SOGGA gives SmSc2O4Cl (space group P4/mmm) a magnetization M of 0.6 Bohr magnetons per atom. r²SCAN+rVV10 gives Co3Ru2 (space group P4/mmm) a magnetization M of 1.1 Bohr magnetons per atom. HSE12s predicts that intermetallic Pt4Ni3 (space group R3) (ferromagnetic configuration) has a magnetization M of 0.8 Bohr magnetons per atom. GGA-PBEsol gives B20 MnSi (space group P213) (at 10 GPa) a magnetization M of 0.4 Bohr magnetons per atom. Experiment gives MnSi (P213) at ambient pressure a saturation moment per atom of 0.2 μB (below Curie temperature). optPBE-vdW gives intermetallic RhNi6Au (space group P4/mmm) a magnetization M of 0.5 Bohr magnetons per atom. HSE predicts that NaDyO2 (sodium dysprosium oxide) (space group R-3m) has a magnetization M of 1.2 Bohr magnetons per atom. r²SCAN predicts that ordered Ta0.75Nb0.25FeCoGa (space group P-43m) (biaxial ε∥ = -1.5%, (111) plane) has a magnetization M of 0.3 Bohr magnetons per atom. HSE predicts that MnZnS2 (manganese zinc sulfide) (space group P3m1) (opposite spins on successive (10-11) layers) has a magnetization M of 0.0 Bohr magnetons per atom.